DFT results

clean TiN(100), reaction [C4H12NSi]* + Mo(NMe2)4 → NMe2* + [C4H12NSi]Mo(NMe2)3* (Mo(NMe2)4 = tetrakis(dimethylamido)molybdenum) at a full inhibitor layer of bis(dimethylamino)dimethylsilane (bound by SiMe2(NMe2)2 → SiC4H12N* + C2H6N*; 1.1 per nm²), 1.78 nm² slab cell, gas phase at 10 Pa by transition-state theory on r2SCAN+rVV10 (remark: not checked against measurements; a higher saddle may lie on the way; from a constrained structure, not a true saddle; its electronic state is in doubt; with estimated vibrations) → log10 of the net rate per site in s⁻¹ at 150 °C, ignoring competing reactions -46.9, log10 of the net rate per site in s⁻¹ at 250 °C, ignoring competing reactions -39.3, log10 of the net rate per site in s⁻¹ at 350 °C, ignoring competing reactions -34.0
Cl + Lu system (two neutral atoms in free space), lowest electronic state found, interaction energy divided by the bare nuclear Coulomb repulsion by scalar-relativistic r2SCAN (remark: not checked against measurements) → screening function at an interatomic distance of 1.3 Å 0.00259, screening function at an interatomic distance of 1.4 Å 0.00173, screening function at an interatomic distance of 1.5 Å 0.00108, screening function at an interatomic distance of 1.6 Å 0.000585, screening function at an interatomic distance of 1.8 Å -9.58e-05, screening function at an interatomic distance of 2 Å -0.000482